Simulation summary

The (110) face of MgHf2S4 [C2/m, #12] (slab thickness = 10.2 Å) was studied in r²SCAN, where its work function φ equals 4.09 eV.
Within PBEsol, the (11-20) face of TiIr2RhAl4 [R-3m, #166] (slab thickness = 10.7 Å) (remark: not the ground state) is found to have a work function φ of 4.64 eV.
Within PBEsol, the (110) face of Hf3Mn2Ag [P4/mmm, #123] (slab thickness = 8.8 Å) is found to have a work function φ of 4.21 eV.
Within rev-vdW-DF2, the (11-20) face of Hf6CN2 [P-31m, #162] (slab thickness = 8.3 Å) is found to have a work function φ of 3.51 eV.
A nanosheet of Hf2TaSe6 was studied in r²SCAN, where its work function φ equals 5.02 eV.
Within r2SCAN+SOC, the (10-10) face of BaAg2Al [P6_3/mmc, #194] (slab thickness = 7.9 Å) is found to have a work function φ of 3.15 eV.
The (100) face of MgY4In3 [I4/mmm, #139] (slab thickness = 5.2 Å) was studied in PBEsol, where its work function φ equals 3.53 eV.
Within HSE06, the (001) face of NiHfAs2 [Pnma, #62] (slab thickness = 19.4 Å) is found to have a work function φ of 4.84 eV.
The (110) face of RuCoGaGe [F-43m, #216] (slab thickness = 6.2 Å) was studied in AM05, where its work function φ equals 4.60 eV.
Within HSE06, the (110) face of La5NS4 [I4/mmm, #139] (slab thickness = 5.7 Å) is found to have a work function φ of 2.01 eV.
Within r²SCAN, the (001) surface of Rh6Zn5B [Immm] (12.2 Å film) is found to have a work function φ of 4.67 eV.
The (0001) face of Mg4Pt3 [R-3m, #166] (slab thickness = 7.1 Å) was studied in HSE06, where its work function φ equals 3.21 eV.
The (100) face of CrPd8 [I4/mmm, #139] (slab thickness = 8.2 Å) was studied in r2SCAN+rVV10 (remark: not the ground state), where its work function φ equals 4.77 eV.
Within HSE06, the (100) face of MgPdAu6 [I4/mmm, #139] (slab thickness = 8.0 Å) is found to have a work function φ of 4.58 eV.
Within r²SCAN, the (11-20) face of AuIn2SnBi [P3m1, #156] (slab thickness = 4.5 Å) (remark: doubtful) is found to have a work function φ of 4.12 eV.
The (10-10) surface of MgIr2Sn2 [P-3m1] (11.6 Å film) was studied in PBEsol, where its work function φ equals 4.67 eV.